Simulation summary

r2SCAN+rVV10 run on Ba4ZnGaN4 [P-1], (001) surface plane finished: surface energy = 0.76 J/m2